Computed values

- Ag(NO3)2 (#15): HSE06 high-frequency relative permittivity 4.60, refraction index 2.14, birefringence 0.802, below-gap reflectance 0.132, electronic part of the polarisability (αel) 15.9 Å³ per formula unit
- CuC4N2H4Cl2 (C2/m): r2SCAN+rVV10 and HSE06 high-frequency relative permittivity 3.41, ionic dielectric constant 2.01, refraction index 1.85, birefringence 0.213, below-gap reflectance 0.088, electronic part of the polarisability (αel) 15.5 Å³ per formula unit
- Nb2O3 (R-3): r2SCAN high-frequency relative permittivity 16.7, ionic dielectric constant 9.81, refraction index 4.08, birefringence 1.510, below-gap reflectance 0.368, electronic part of the polarisability (αel) 13.7 Å³ per formula unit
- Sr4CoSbO8 (#65): r2SCAN+U and HSE06 (remark: has imaginary modes) high-frequency relative permittivity 3.85, ionic dielectric constant 15.7, refraction index 1.96, birefringence 0.108, below-gap reflectance 0.106, electronic part of the polarisability (αel) 22.9 Å³ per formula unit
- Ca2LaAgS4 (#10): HSE06 high-frequency relative permittivity 5.29, refraction index 2.30, birefringence 0.048, below-gap reflectance 0.155, electronic part of the polarisability (αel) 26.5 Å³ per formula unit
- SrCa8Sb6 (#148): r2SCAN and r2SCAN+rVV10 high-frequency relative permittivity 7.50, ionic dielectric constant 6.28, refraction index 2.74, birefringence 0.112, below-gap reflectance 0.216, electronic part of the polarisability (αel) 84.1 Å³ per formula unit
- BiTeO4 (Cc): HSE06 high-frequency relative permittivity 4.99, refraction index 2.23, birefringence 0.141, below-gap reflectance 0.146, electronic part of the polarisability (αel) 11.5 Å³ per formula unit
- Ga2TiF8 (C2/m): r2SCAN+U high-frequency relative permittivity 2.96, ionic dielectric constant 10.0, refraction index 1.72, birefringence 0.200, below-gap reflectance 0.070, electronic part of the polarisability (αel) 13.8 Å³ per formula unit
- Ba(OH)Br (Pnma): r2SCAN high-frequency relative permittivity 3.07, ionic dielectric constant 6.26, refraction index 1.75, birefringence 0.056, below-gap reflectance 0.075, electronic part of the polarisability (αel) 8.55 Å³ per formula unit
- alunite (KAl3(SO4)2(OH)6): r2SCAN high-frequency relative permittivity 2.51, ionic dielectric constant 3.07, refraction index 1.58, birefringence 0.023, below-gap reflectance 0.051, electronic part of the polarisability (αel) 19.5 Å³ per formula unit; vs experiment: size of the birefringence = 0.02 (alunite, at 589 nm, uniaxial positive)
- Sr2(SO3)(SO4) (#8): HSE06 high-frequency relative permittivity 2.56, refraction index 1.60, birefringence 0.062, below-gap reflectance 0.053, electronic part of the polarisability (αel) 13.4 Å³ per formula unit
- BaAgNiF6 (#5): HSE06 high-frequency relative permittivity 2.41, refraction index 1.55, birefringence 0.151, below-gap reflectance 0.047, electronic part of the polarisability (αel) 11.4 Å³ per formula unit